Simulation summary

Formula	Space group	System	Method	Remark	Result
AlN	-	Si-N pair (Si_Al–Nᵢ), charge +1, spin 1/2, about Cs symmetry, nucleus: Al with 5 N at 1.90 to 2.17 Å, 2.17 Å from the atom with the most spin	DD-PBE0 on HSE06 geometries	the isotropic part lacks core polarization	²⁷Al isotropic hyperfine coupling constant -6.28 MHz; b(²⁷Al) = (A∥ − A_iso)/2 0.51 MHz
α-cristobalite SiO₂ (101) with silanol number αOH = 4.9 nm⁻² (single silanols)	-	V atom (in C6H18N3V; bonded to 3 N, and to O of the surface) of the adsorbed product of the step O-H* + V(NMe2)4 → O-V(NMe2)3* + HNMe2, surface coverage 0.61 nm⁻²	PBEsol ΔSCF on r²SCAN+rVV10 geometries	not checked against measurements; the product may have lower forms; about the mean of a spin-split line; less sure for a transition metal in a compound	V 2p3/2 binding energy shift vs. gaseous VOCl₃ (reference V bonded to O and 3 Cl) -4.05 eV
freestanding Hf₀.₅Zr₀.₅O₂ membrane with (110) faces and 8 cation layers, derived from the monoclinic P21/c polymorph	-	Hf and Zr ordered on alternate planes, 1 peroxide-forming O added to each side of the 38 Å² slab cell	r²SCAN+rVV10	not checked against measurements	effective co-ordination number of cation layer 1, counting inwards from the face whose vacuum level is higher 5.6; effective co-ordination number of cation layer 2, counting inwards from the face whose vacuum level is higher 6.9; effective co-ordination number of cation layer 3, counting inwards from the face whose vacuum level is higher 6.7; effective co-ordination number of cation layer 4, counting inwards from the face whose vacuum level is higher 6.7; effective co-ordination number of cation layer 5, counting inwards from the face whose vacuum level is higher 6.7; effective co-ordination number of cation layer 6, counting inwards from the face whose vacuum level is higher 6.7
adsorbate-free cubic-phase TaN(100) with structural distortion	-	surface Ta atom (bonded to 3 N, and to O of the adsorbate; 0.1 Å above the adsorbate-free surface's top heavy atom) beside adsorbed atomic O, surface coverage 0.65 nm⁻²	RPBE ΔSCF on r²SCAN+rVV10 geometries	its lab check passed, but had no case like this; the thin slab distorts; the surface is metastable, as it has a lower form; a lower magnetic state wasn't used; the slab is probably too thin, so it may be 0.4 eV off; a bond of the surface opens	Ta 4f7/2 chemical shift referenced to the substrate's own Ta 4f7/2 line 0.13 eV
a-SiOₓ (x = 1.75, Si₄₀O₇₀ model)	-	reaction Si-Si + HCl → Si-Cl + H-Si of one molecule with one Si-Si bond, at a 2.38 Å bond chosen as representative, where the Si under attack is bound to 3 O and 1 Si and the departing Si to 3 O and 1 Si, the latter's back bonds at 107°, 108° and 118° to the bond	r²SCAN on r²SCAN+rVV10 geometries	the same calculation in r2SCAN+rVV10 missed its lab check on reaction energies; the glass is a bond-switching model	ΔrE relative to the infinitely separated molecule and glass, negative if exoergic 0.41 eV
hydrogen-terminated silicon (100)-(2×1) with singly capped dimer atoms, modified by adding 2.5 × 10¹⁴ cm⁻² of HCl	-	recoil ejection of SiHCl from the surface, recoil: 7.115 eV to whole SiHCl, direction: outward normal, Si-Si bonds to surface: 2, depth of group's Si below highest atom: 3.12 Å, cell: 1.18 nm², temperature: 0 K, one trajectory	r²SCAN molecular dynamics	-	height gain of the SiHCl after 191.17 fs 3.51 angstrom
substitutional F on the O site in amorphous Ga-Zn-O (Ga:Zn = 2:1)	-	at an O site with original bond lengths of 1.82 and 1.95 Å (Ga–O) and 1.98 Å (Zn–O)	HSE06 (relaxed in HSE06)	a learned potential made the glass; not checked against measurements; one site in one model; includes a lasting rearrangement of the glass	E_CBM - E(+/−) -0.12 eV
rhombohedral Bi₂Se₃	R3̄m	Cu interstitial (Cuᵢ), optimal growth conditions for doping, Cu at 0 eV on a chemical-potential scale where the pure element is 0	r²SCAN+rVV10 with HSE06 band edges	a lower state may be missing; the defect may not keep this charge in a larger cell; not checked against measurements	formation energy in the +2 charge state with the Fermi level at the valence band maximum 0.10 eV
Co atom dissolved interstitially in amorphous LaAlO₃	-	total cell charge +2, mean over cells of the lowest-energy site	DFT (r2SCAN)	this method missed its lab check; a learned potential made the glass	nearest-neighbour distance from Co 1.96 angstrom
amorphous indium gallium oxide with an atomic In:Ga ratio of 2:1	-	In atom (bonded to 6 O; 3.92 Å from the defect) at an O vacancy holding two H (charge 0; as two H on metals; the missing O was bonded to 2 In and 2 Ga; nearest metals In at 1.9 Å, Ga at 2.1 Å, In at 2.1 Å, Ga at 2.9 Å and Ga at 3.4 Å)	LAK on r²SCAN geometries	such values missed their lab check, which had only other elements; a learned potential made the glass; includes a lasting rearrangement of the glass	¹¹⁵In quadrupolar coupling constant C_Q 206 MHz
TiC	Fm3̄m	In interstitial (Inᵢ)	DFT (r2SCAN)	not checked against measurements; it pushes an atom of C off its site	E_sol(In) vs. bulk In 9.21 eV
InGaZnO4	P2/m	W on In's site next to a vacancy of Zn, with its cations ordered, on the In site with 6 O neighbours at a mean 2.19 Å, net spin 1 μB at charge +2 and 0 μB at charge +1	DFT (r2SCAN)	one charge would lose its carrier to a band; such values missed their lab check	effective phonon energy at charge +2, +2/+1 configuration coordinate 28 meV; structural relaxation energy of the q = +1 state from the atomic positions of the q = +2 state 0.43 eV; Huang–Rhys S of the final charge state +1 after a vertical transition at the geometry of charge state +2 8.9; effective phonon energy at charge +1, +2/+1 configuration coordinate 33 meV; FWHM at 0 K of the luminescence from electron capture by a centre of charge +2 0.37 eV